Computed values

Q: What does PBEsol give for RbCdP (P-6m2)?
A: The E_f is -0.32 eV per atom.